When Ti2F3Br3 (Amm2) is calculated with PBEsol+DMFT, the max. long-lived d moment (PM state) is 0.381 μB and the highest instantaneous on-site magnetic moment of the d electrons is 1.325 μB. When MnSiGe (Fmm2) is calculated with PBEsol+DMFT, the max. long-lived d moment (PM state) is 0.977 μB, the highest instantaneous on-site magnetic moment of the d electrons is 2.043 μB and the QP mass enhancement is 3.059. We ran PBEsol+DMFT on a neutral vacant molybdenum site (VMo) (site 2 of 2) in TiTaMo₄ (Cmmm) (36-atom simulation cell) and found that its max. long-lived d moment (PM state) is 0.110 μB and its highest instantaneous on-site magnetic moment of the d electrons is 1.768 μB. We ran PBEsol+DMFT on YCu₆O₈ (Fm-3m) and found that its max. long-lived d moment (PM state) is 0.548 μB and its highest instantaneous on-site magnetic moment of the d electrons is 0.901 μB. We ran PBEsol+DMFT on a neutral Ge vacancy in Sc2V2Ge2N (I4/mmm) (35-atom cell) and found that its max. long-lived d moment (PM state) is 0.256 μB and its highest instantaneous on-site magnetic moment of the d electrons is 1.889 μB. We ran PBEsol+DMFT on a neutral In vacancy in MnPd6In (P4/mmm) (32-atom cell) and found that its max. long-lived d moment (PM state) is 4.146 μB and its highest instantaneous on-site magnetic moment of the d electrons is 4.223 μB. We ran PBEsol+DMFT on Mn substituting for Cr in ScIn2CrO6 (R3) (1 in 4) and found that its max. long-lived d moment (PM state) is 3.897 μB and its highest instantaneous on-site magnetic moment of the d electrons is 3.965 μB. We ran PBEsol+DMFT on IrCo2Ni (P4/mmm) and found that its max. long-lived d moment (PM state) is 0.884 μB and its highest instantaneous on-site magnetic moment of the d electrons is 1.671 μB. When Ti₂Pt₂S₅O₃ (Cm) is calculated with PBEsol+DMFT, the max. long-lived d moment (PM state) is 0.047 μB, the highest instantaneous on-site magnetic moment of the d electrons is 1.412 μB and the QP mass enhancement is 1.032. We ran PBEsol+DMFT on a (010)-oriented surface of CrPt₅ (Cmmm) (slab thickness = 17.5 Å) and found that its max. long-lived d moment (PM state) is 3.342 μB and its highest instantaneous on-site magnetic moment of the d electrons is 3.622 μB. When Co₁₀CuNi (Cm) is calculated with PBEsol+DMFT, the max. long-lived d moment (PM state) is 0.909 μB, the highest instantaneous on-site magnetic moment of the d electrons is 1.639 μB and the QP mass enhancement is 2.294. When CaCo2B2N (I4/mmm) is calculated with PBEsol+DMFT, the max. long-lived d moment (PM state) is 0.302 μB and the highest instantaneous on-site magnetic moment of the d electrons is 1.433 μB.